{"compound": "LiBe2AlS4", "space_group": "Pc, monoclinic", "system": "temperature: 500", "method": "r2SCAN meta-GGA", "κ_L along the highest-κ direction at 500 K (r2SCAN, BTE) [W m⁻¹ K⁻¹]": 15.48, "mean κ_lat at 500 K with no phonon–isotope scattering (r2SCAN phonon BTE) [W m⁻¹ K⁻¹]": 14.16, "relative weight of four-phonon processes in the scattering of heat-conducting phonons at 500 K (r2SCAN Boltzmann transport) [%]": 9.2, "phonon mean-free-path at a normalised accumulated thermal conductivity of 0.5 at 500 K (Peierls–Boltzmann equation, r²SCAN) [nm]": 80.8, "κ_lat along the a axis at 500 K from the phonon Boltzmann equation in r2SCAN [W m⁻¹ K⁻¹]": 15.43, "component of the lattice thermal conductivity tensor along b at 500 K (DFT-r2SCAN, BTE) [W m⁻¹ K⁻¹]": 12.57}